Computed values

compound & space group & case & method & remark & result \\
\hline
AlGaN2 & P3m1 & +2.4% uniaxial strain along [0001], other dimensions held & MACE-MPA-0+D3(BJ) (machine-learned potential) & - & strain energy 7.373 meV atom⁻¹; tension-positive uniaxial stress 8.937 GPa \\
orthorhombic Pb5Se7Sn2 & Immm & Immm ordered phase, 43% dissimilar pairs & BLYP & doubtful: the gap is so narrow that the bands may be inverted & hole effective mass (harmonic mean over directions) 0.097 m₀ \\
monoclinic AsCuLiRb & P21/m & +3% (001) biaxial strain, out-of-plane dimension fixed & GLLB-SC & - & hole effective mass (harmonic mean over directions) 1.412 m₀ \\
V2Ta3W2C7 & R3m & - & PBEsol & - & E_form -0.36 eV/atom \\